Computed values

freestanding (-111)-oriented monoclinic ZrO2 (P21/c) thin film with a thickness of 6 cation layers, bare 2×1 slab by r2SCAN+rVV10 (remark: not checked against measurements) => surface formation energy (mean of both faces) 1.36 J m-2, energy with respect to the bulk monoclinic (P21/c) phase 314.6 meV per cation, magnitude of the vacuum-level step across the film 0.00 eV
a free-standing (010) film of 6 cation layers cut from polar orthorhombic (Pca21) HfO2, polar axis c, with 1 × (O added as a peroxide) on each face per 26 Å² cell by PBEsol on r2SCAN+rVV10 geometries (remark: not checked against measurements) => surface formation energy (mean of both faces, relative to the crystal and free O2 at 0 K) 1.96 J m-2, relative energy ΔE taking the bulk m-phase (P21/c) and isolated O2 at 0 K as zero 596.6 meV per cation, bulk energy difference ΔE, parent phase minus monoclinic (P21/c) phase 60.0 meV per cation, energy to add oxygen from O2 to the adsorbate-free film as peroxide, per added atom (negative if downhill) 0.073 eV, magnitude of the vacuum-level step across the film 0.00 eV